Simulation summary

The reaction O-AlMe2* + H2 → O-AlHMe* + CH4 (co-reactant's ligand exchange; following O-H* + AlMe3 → O-AlMe2* + CH4; the grafted Al is bonded to one O and one OH of the surface) on α-cristobalite SiO2(101) with 4.9 single silanols per nm² (1.63 nm² cell) was studied in r2SCAN+rVV10 (remark: this method missed its lab check on barriers), where its activation barrier (from the adsorbed state) equals 1.65 eV, its transition-state energy (relative to the separated reactants) equals 1.60 eV and its reverse barrier (from the adsorbed products) equals 1.26 eV.

The reaction PH2* + H* → PH* + H2(g) (elimination from an adsorbed fragment; the group's H leaves with the other site's H) at a threefold atom at the trench's edge and the dimer atom that it bears (Ga-PH2 and As-H) on β2(2×4) GaAs (001) slab with an otherwise bare surface (A = 2.55 nm² per surface cell) was studied in r2SCAN+rVV10 (remark: not checked against measurements), where its activation barrier equals 2.17 eV.

The reaction O-H* + Sn(iPr)(NMe2)3 → O-Sn(iPr)(NMe2)2* + HNMe2 (first ligand exchange) on hydroxylated α-Al2O3(0001), with 15.3 bridging OH per nm² (1.37 nm² cell) was studied in rev-vdW-DF2//r2SCAN+rVV10 (remark: r2SCAN+rVV10 missed its lab check on barriers; the saddle may be that of another motion), where its activation barrier (from the adsorbed state) equals 0.62 eV, its transition-state energy (relative to the separated reactants) equals -0.58 eV and its reverse barrier (from the adsorbed products) equals 0.02 eV.

The reaction Si4H10(g) → Si2H5* + Si2H5* (dissociative adsorption; Si2H5 goes to the Ge rest atom and Si2H5 to the Ge adatom) at an adatom and the nearest rest atom (bare Ge and bare Ge) on clean Ge(111)-2×2 with adatoms (1.66 nm² cell) was studied in r2SCAN+rVV10 (remark: this method missed its lab check on barriers), where its activation barrier (from the adsorbed state) equals 0.64 eV, its transition-state energy (relative to the separated reactants) equals 0.07 eV, its reverse barrier equals 1.61 eV and its overall barrier (largest rise from any state to a later one) equals 0.64 eV.

Within r2SCAN+rVV10, the reaction SiMe3(NHSiMe3) → SiMe3* + NHSiMe3* (dissociative adsorption) on bare Si(100) in the buckled-dimer p(2×2) phase (in-plane supercell area of 1.18 nm²) (remark: this method missed its lab check on barriers) is found to have an activation barrier (from the adsorbed state) of 0.36 eV, a transition-state energy (relative to the separated reactants) of -0.73 eV, a reverse barrier of 1.85 eV and an overall barrier (largest rise from any state to a later one) of 0.36 eV.

The reaction N-Ti(NH2)2(NMe2)* + NH3 → N-Ti(NH2)3* + HNMe2 (co-reactant's ligand exchange; following N-H* + Ti(NMe2)4 → N-Ti(NMe2)3* + HNMe2 and then N-Ti(NMe2)3* + NH3 → N-Ti(NH2)(NMe2)2* + HNMe2 and then N-Ti(NH2)(NMe2)2* + NH3 → N-Ti(NH2)2(NMe2)* + HNMe2; the grafted Ti is bonded to one NH of the surface) on β-Si3N4(0001) with 6.0 NH2 and 6.0 NH per nm² (1.50 nm² cell) was studied in HSE06-D3(BJ)//r2SCAN+rVV10 with a ωB97M-V cluster correction (remark: r2SCAN+rVV10 missed its lab check on barriers), where its activation barrier (from the adsorbed state) equals 1.08 eV, its transition-state energy (relative to the separated reactants) equals 0.58 eV, its reverse barrier (from the adsorbed products) equals 0.45 eV and its overall barrier (largest rise from any state to a later one, desorption included) equals 1.08 eV.

The reaction Zn-O + NH3 → Zn-NH2 + H-O of one molecule with one Zn-O bond in amorphous ZnSnO3 (at one 2.01 Å bond picked for a low transition state, with the attacked Zn bonded to 4 O, and the leaving O to 2 Sn and 1 Zn at angles of 98° and 132° to the bond) was studied in r2SCAN+rVV10 (remark: barely checked against measurements; a learned potential made the glass; other bonds change too; probably about 0.2 eV too low, to judge by coupled cluster on molecules; the search is unsure in glasses with a metal; a higher saddle may lie on the way), where its activation barrier (from the molecule's lowest state beside the bond) equals 0.59 eV.

Within r2SCAN+rVV10, the etch step (*Ge)2GeCl2 → the surface without it + GeCl2(g) (GeCl2 leaving; once the site has reacted with 1 HCl) on (2×1)-reconstructed Si0.5Ge0.5(100) surface with each dimer atom terminated by one chlorine atom (at the Ge that starts bonded to Cl at 2.17, Cl at 2.18, Ge at 2.45 and Ge at 2.46 Å, whose 2.45 Å bond breaks, whose 2.46 Å bond breaks, 1.22 nm² cell) (remark: this method missed its lab check on barriers; includes the strain of a crowded layer; one random arrangement of the alloy) is found to have an activation barrier of 1.54 eV, a reverse barrier (from an intermediate) of 0.68 eV and an overall barrier (largest rise from any state to a later one, desorption included) of 1.83 eV.

The reaction Ti-O + CH3OH → Ti-OCH3 + H-O of one molecule with one Ti-O bond in amorphous TiO2 (at one 1.93 Å bond picked for a low product, with the attacked Ti bonded to 5 O, and the leaving O to 2 Ti at an angle of 155° to the bond) was studied in r2SCAN+rVV10 (remark: barely checked against measurements; a learned potential made the glass; other bonds change too; probably about 0.2 eV too low, to judge by coupled cluster on molecules; the search is unsure in glasses with a metal; the attacked bond doesn't fully break), where its activation barrier (from the molecule's lowest state beside the bond) equals 1.35 eV.

The reaction AlCH3(g) + H* → AlH(CH3)* (insertion in a surface bond) at a surface C atom at a step's edge on bilayer-stepped 4H-SiC(0001):H surface (A = 2.62 nm² per surface cell) was studied in r2SCAN+rVV10 (remark: not checked against measurements; a barrierless path may exist), where its activation barrier (from the adsorbed state) equals 1.16 eV, its transition-state energy (relative to the separated reactants) equals 0.84 eV, its reverse barrier equals 2.30 eV and its overall barrier (largest rise from any state to a later one) equals 1.16 eV.

Within rev-vdW-DF2//r2SCAN+rVV10, the reaction C2H5* → H* + C2H4(g) (β-hydride elimination; the group's β H atom goes to the In atom that bore the alkyl) at two neighbouring top atoms (In-C2H5 and In-H) on otherwise H-covered InN(0001) (H on three top atoms in four, 1.30 nm² cell) (remark: not checked against measurements) is found to have an activation barrier of 1.11 eV, a reverse barrier (from an intermediate) of 1.05 eV and an overall barrier (largest rise from any state to a later one, desorption included) of 1.39 eV.

Within rev-vdW-DF2 on r2SCAN+rVV10 geometries, the reaction Ta-O + H2S → Ta-SH + H-O of one molecule with one Ta-O bond in amorphous-phase Ta2O5 (for the bond with the lowest-lying transition state identified) (remark: barely checked against measurements; a learned potential made the glass; probably about 0.2 eV too low, to judge by coupled cluster on molecules; the search is unsure in glasses with a metal; not counting bonds whose product is barely a minimum; the attacked bond doesn't fully break; a higher saddle may lie on the way; includes the molecule's move from another atom, where it may react more easily) is found to have an activation barrier (from the molecule's lowest state beside the bond) of 0.76 eV.

Within HSE06-D3(BJ)//r2SCAN+rVV10, the ligand transfer F* + AlCl3 → Cl* + AlFCl2, which hands Cl to a top Hf atom (originally bonded to 5 F and 1 O) on amorphous HfO2 with 6.7 F per nm² (1.19 nm² cell) (remark: r2SCAN+rVV10 missed its lab check on barriers; a higher saddle may lie on the way; one patch of a glass that a learned potential made; the barrier may be largely the molecule's release from another site; the saddle may be that of another motion; the surface is metastable, as it has a lower form) is found to have an activation barrier (from the adsorbed state) of 0.55 eV, a transition-state energy (relative to the separated reactants) of -1.69 eV, a reverse barrier (from the adsorbed products) of 0.45 eV and an overall barrier (largest rise from any state to a later one, desorption included) of 2.22 eV.

Within r2SCAN+rVV10, the ligand transfer F* + HI → I* + HF, which hands I to a top Sc atom (originally bonded to 5 F) on 5-fold site on the ScF3(100) surface (surface area of 1.62 nm² per cell) (remark: this method missed its lab check on barriers; a barrierless path may exist; a higher saddle may lie on the way; the saddle covers only a later part of the step; the saddle may be that of another motion) is found to have an activation barrier (from the start of the path) of 0.66 eV and a transition-state energy (relative to the separated reactants) of -0.24 eV.

Within HSE06-D3(BJ)//r2SCAN+rVV10, the reaction AsH3(g) + CH3* → AsH2* + CH4(g) (exchange with a surface group; the molecule's H atom bonds to the surface group's C atom, and the rest of the molecule stays on the surface) at a surface Ga atom on otherwise clean GaP(001) with the (2×4) mixed-dimer reconstruction (H bonded to a neighbouring P, A = 2.36 nm² per cell) (remark: not checked against measurements; the barrier may be largely the molecule's release from another site) is found to have an activation barrier (from the adsorbed state) of 1.72 eV, a transition-state energy (relative to the separated reactants) of 1.00 eV and a reverse barrier (from the adsorbed products) of 1.92 eV.